Computed values

Crystal; Space group; Theory; Remark; Net moment [μB per atom]
monoclinic Ir₂Sn₄GeSi; P2₁; LDA; -; 0.0
trigonal Ti₅Sb₆; P-31c; r²SCAN; -; 0.0
triclinic VP₂O₇; P-1; r²SCAN; the magnetic order is undecided; 0.1
orthorhombic NiCrO₄; Cmcm; r²SCAN; -; 0.0
rhombohedral GaTe; R3m; r²SCAN; -; 0.0
tetragonal ScNi₂B₂C; I4/mmm; r²SCAN; -; 0.0
monoclinic Rb₂Ge₂Se₅; Cm; r2SCAN+rVV10; -; 0.0
monoclinic Rb₂GdScO₄; P2/c; r2SCAN+rVV10; -; 0.0
rhombohedral La₅Ni₂Ga₂Si₄ClF; R3m; r2SCAN+rVV10; -; 0.0
triclinic Ni₂₄Ge₇S₆; P1; r2SCAN+rVV10; the magnetic order is undecided; 0.0
KFeSi3O8; P-1; r2SCAN+U; -; 0.0
trigonal Rb₂Na₄Ba₆Sr₃Te₁₂; P-3m1; vdW-DF-cx; -; 0.0
trigonal ScInI₆; P-31m; r²SCAN; -; 0.0
hexagonal La₃Mg₃Ni₂Ga; P-62m; GGA-PBEsol; -; 0.0
tetragonal Li₂CaBr₄; I4/mmm; r2SCAN+rVV10; -; 0.0
monoclinic LaBiSe₃; P2₁/m; r2SCAN+D4; -; 0.0